Calculated properties

C$_{14}$H$_{12}$Cl$_2$CuN$_4$S$_2$ (P2$_1$) / r2SCAN+rVV10 / copper 3d occupation number per atom 9.3 / occupied Cu 3d band centre relative to the VBM -2.70 eV / carbon 2p occupation number per atom 2.7 / occupied C 2p band centre relative to the VBM -5.09 eV / nitrogen 2p occupation number per atom 3.9 / occupied N 2p band centre relative to the VBM -5.68 eV
Cs2LaNpSe4 (P-3m1) / r2SCAN+rVV10 / neptunium 5f occupation number per atom 4.2 / occupied Np 5f band centre relative to the VBM -0.93 eV / selenium 4p occupation number per atom 4.8 / occupied Se 4p band centre relative to the VBM -2.89 eV
MgO$_{20}$P$_4$V$_4$ (P1) / r2SCAN+U / vanadium 3d occupation number per atom 2.9 / occupied V 3d band centre relative to the VBM -4.77 eV / phosphorus 3p occupation number per atom 1.0 / occupied P 3p band centre relative to the VBM -6.85 eV / oxygen 2p occupation number per atom 4.9 / occupied O 2p band centre relative to the VBM -4.54 eV
Rh$_3$Te$_2$ (Cmcm) / r2SCAN / rhodium 4d occupation number per atom 8.4 / band center ε_4d − E$_F$ of occupied Rh states -2.61 eV / tellurium 5s occupation number per atom 1.7 / band center ε_5s − E$_F$ of occupied Te states -13.03 eV / tellurium 5p occupation number per atom 3.9 / band center ε_5p − E$_F$ of occupied Te states -5.24 eV
CdCu$_2$S$_8$Sn$_3$ (R$\bar{3}$m) / r2SCAN / copper 3d occupation number per atom 9.7 / occupied Cu 3d band centre relative to the VBM -1.52 eV / cadmium 4d occupation number per atom 10 / occupied Cd 4d band centre relative to the VBM -8.19 eV / tin 5s occupation number per atom 1.2 / occupied Sn 5s band centre relative to the VBM -8.13 eV
Al$_2$Ga$_2$Sr (I4/mmm) / r2SCAN / gallium 4s occupation number per atom 1.1 / band center ε_4s − E$_F$ of occupied Ga states -6.34 eV / gallium 4p occupation number per atom 2.3 / band center ε_4p − E$_F$ of occupied Ga states -3.18 eV / aluminum 3p occupation number per atom 2.3 / band center ε_3p − E$_F$ of occupied Al states -3.14 eV
La3O2Se2 (C2/m) / r2SCAN / selenium 4p occupation number per atom 4.6 / band center ε_4p − E$_F$ of occupied Se states -4.03 eV
BF$_3$Gd$_2$O$_3$ (P2$_1$/c) / r2SCAN / gadolinium 5d occupation number per atom 1.0 / occupied Gd 5d band centre relative to the VBM -3.50 eV / gadolinium 4f occupation number per atom 7.1 / occupied Gd 4f band centre relative to the VBM -2.37 eV / boron 2p occupation number per atom 1.0 / occupied B 2p band centre relative to the VBM -4.44 eV
Au$_8$Ge$_2$In (C2/m) / r2SCAN / gold 5d occupation number per atom 9.7 / band center ε_5d − E$_F$ of occupied Au states -4.64 eV / indium 5s occupation number per atom 1.3 / band center ε_5s − E$_F$ of occupied In states -6.17 eV / indium 5p occupation number per atom 2.3 / band center ε_5p − E$_F$ of occupied In states -4.41 eV
Ag$_3$I$_8$Np (R$\bar{3}$m) / r2SCAN+rVV10 / silver 4d occupation number per atom 9.8 / band center ε_4d − E$_F$ of occupied Ag states -3.18 eV / neptunium 6d occupation number per atom 2.3 / neptunium 5f occupation number per atom 4.0 / band center ε_5f − E$_F$ of occupied Np states -1.35 eV / iodine 5p occupation number per atom 5.2
ordered W$_{0.5}$Mo$_{0.5}$ (P4/nmm) / r2SCAN / tungsten 5d occupation number per atom 4.9 / band center ε_5d − E$_F$ of occupied W states -3.14 eV / molybdenum 4d occupation number per atom 5.2 / band center ε_4d − E$_F$ of occupied Mo states -3.08 eV
BaLa$_2$N$_6$Ta$_2$ (I4/mmm) / r2SCAN / barium 5p occupation number per atom 5.9 / band center ε_5p − E$_F$ of occupied Ba states -12.22 eV / lanthanum 5d occupation number per atom 1.3 / band center ε_5d − E$_F$ of occupied La states -3.05 eV / lanthanum 4f occupation number per atom 0.2 / band center ε_4f − E$_F$ of occupied La states -2.21 eV